Computed values

compound  symmetry  method  volume [Å³/atom]
Ga$_{4}$N$_{3}$  C2/m  HSE06  12.0
HgInPSe  R3m  r2SCAN+rVV10  27.0
TlCuO  P4$_{1}$  r2SCAN+U  20.0
HfTaMn$_{3}$Co$_{5}$Sb$_{5}$  Imm2  r2SCAN  17.3
TiNbRu$_{2}$  P4/mmm  r2SCAN  15.0
Ru$_{3}$Rh  R$\bar{3}$m  r2SCAN  13.6
Sc4TiC4  C2/m  r2SCAN  13.8
CsRbLa$_{2}$Si$_{2}$O$_{8}$  P2$_{1}$  r2SCAN  15.0